[r²SCAN] GePt₂Sn (P-6m2): crystal density = 12.84 g/cm^3, decomposition energy ΔEd (compound minus competing phases) = 53 meV/atom, E_coh = 5.11 eV atom⁻¹, N(EF) = 0.39 per eV per atom
[r²SCAN+rVV10] Ag₂S₄Sr₃ (P6₃mc): crystal density = 4.59 g/cm^3, decomposition energy ΔEd (compound minus competing phases) = 26 meV/atom, E_coh = 4.38 eV atom⁻¹
[r²SCAN] O₅Sc₄ (I4/m): crystal density = 4.13 g/cm^3, decomposition energy ΔEd (compound minus competing phases) = 89 meV/atom, E_coh = 6.85 eV atom⁻¹, N(EF) = 0.33 per eV per atom
[MS2] delta-Al₃Pd₂: crystal density = 6.16 g/cm^3, N(EF) = 0.23 per eV per atom [experiment: density = 6.132 g/cm³ (X-ray)]
[r²SCAN+rVV10] Ag₂Cl₄Sn (Fmm2): crystal density = 4.74 g/cm^3, decomposition energy ΔEd (compound minus competing phases) = 44 meV/atom, E_coh = 3.01 eV atom⁻¹
[r²SCAN] Mn₄Po₃Se (I-42m): crystal density = 6.04 g/cm^3, decomposition energy ΔEd (compound minus competing phases) = 11 meV/atom, E_coh = 3.20 eV atom⁻¹
[r²SCAN] Cr4GaB4 (Pmmn): crystal density = 6.62 g/cm^3, decomposition energy ΔEd (compound minus competing phases) = 57 meV/atom, E_coh = 4.94 eV atom⁻¹, N(EF) = 0.43 per eV per atom
[revTPSS] CrTiN2 (I41/amd): crystal density = 5.83 g/cm^3, N(EF) = 0.27 per eV per atom